| compound | symmetry | system | theory | result |
|---|---|---|---|---|
| Th-Pd-Al compound ThPd₂Al₃ | P6/mmm | (101̄0) facet | r2SCAN meta-GGA | adsorption energy of whole CH4 in r2SCAN -0.18 eV; energy of CH4's fragments side by side in r2SCAN -0.40 eV |
| Ni-Ir-Zn compound Ni₂IrZn₂ | C2/m | (100) facet | r2SCAN meta-GGA | adsorption energy of whole CH4 in r2SCAN -0.06 eV |
| lanthanum iridium phosphide (LaIrP) | P2₁3 | (110) facet | r2SCAN meta-GGA | adsorption energy of whole CH4 in r2SCAN -0.20 eV; energy of CH4's fragments side by side in r2SCAN -0.82 eV |
| Th-Cu-Sn compound ThCu₂Sn | P6₃/mmc | (101̄2) facet | r2SCAN meta-GGA | adsorption energy of whole CH4 in r2SCAN -0.27 eV |